Simulation summary

- (100) Mg₂Pd₂In₃ surface (C2/m), 9.1 Å thick layer: MACE-MPA-0 (machine-learned potential) E_surf 0.74 J m-2
- (010) IrAl₃ surface (Pnma), 11.5 Å thick layer: LDA (remark: doubtful: it includes the strain energy of another functional's geometry) E_surf 1.79 J m-2
- (010) NbTi₅C₆ surface (C2/m), 4.6 Å thick layer: r²SCAN E_surf 3.89 J m-2
- (11-20) SrHSBr surface (P6₃mc), 11.7 Å thick layer: r²SCAN E_surf 0.34 J m-2
- Mg3La4Ge (P4/mmm), (110) surface, 11.1 Å film: PBEsol E_surf 0.85 J m-2
- TaPt (P4/mmm), (101) surface, 9.2 Å film: r²SCAN E_surf 2.37 J m-2
- (100) Ca₂Zn₃ surface (P4/mbm), 7.0 Å thick layer: PBEsol E_surf 0.68 J m-2
- (001) ε-iron monosilicide surface, 8.8 Å thick layer: MACE-MPA-0 (machine-learned potential) E_surf 2.09 J m-2
- (11-20) KLi₂LuSb₂ surface (P-3m1), 11.5 Å thick layer: LDA (remark: doubtful: it includes the strain energy of another functional's geometry) E_surf 0.59 J m-2
- (11-20) ordered Cs₀.₅K₀.₅CdP surface (P-3m1), 6.6 Å thick layer: HSE06 E_surf 0.46 J m-2
- (11-20) Co₃Cu surface (R-3m), 4.9 Å thick layer: MEAM (force field) E_surf 1.94 J m-2
- Nb5Mo4Al (P4/mmm), (110) surface, 6.9 Å film: MACE-MPA-0 (machine-learned potential) E_surf 2.29 J m-2
- (100) InGa₃Al₂As₆ surface (C2), 12.1 Å thick layer: r²SCAN E_surf 0.77 J m-2
- (010) Mn₂HfWO₈ surface (Cmmm), 10.5 Å thick layer: HSE06 (remark: not the ground state) E_surf 0.24 J m-2
- Ti3Al (P63/mmc), (10-11) surface, 16.8 Å film: r²SCAN+D3(BJ)-ATM E_surf 2.51 J m-2
- (010) Ba₃Au₃Ag₂ surface (Cmcm), 11.6 Å thick layer: HSE06 (remark: doubtful: it includes the strain energy of another functional's geometry) E_surf 0.41 J m-2
- (11-20) Sc₂N surface (R-3m), 8.0 Å thick layer: r²SCAN E_surf 1.78 J m-2
- (010) Ti₃B₄ surface (Immm), 6.5 Å thick layer: MS-B86bl (remark: doubtful: it includes the strain energy of another functional's geometry) E_surf 3.68 J m-2
- (0001) PtPd₃Cu₃ surface (R-3), 8.7 Å thick layer: r²SCAN E_surf 1.61 J m-2
- (001) Na₃Ca₂BiO₆ surface (Fddd), 10.0 Å thick layer: MACE-MPA-0 (machine-learned potential) E_surf 0.87 J m-2
- (101) Ba₂LaRh surface (P4/nmm), 8.0 Å thick layer: HSE12s (remark: doubtful: it includes the strain energy of another functional's geometry) E_surf 0.53 J m-2
- (110) ordered AgCl₀.₅Br₀.₅ surface (I-42d), 10.6 Å thick layer: MS2 (remark: doubtful: it includes the strain energy of another functional's geometry) E_surf 0.04 J m-2
- (100) LaTiAlGe₂ surface (I-4m2), 8.1 Å thick layer: PET-OMat-S (machine-learned potential) E_surf 1.19 J m-2
- Ti2Ta2Ru3Cu (R3m), (11-20) surface, 8.7 Å film: r²SCAN+D3(BJ)-ATM (remark: doubtful: it includes the strain energy of another functional's geometry) E_surf 2.52 J m-2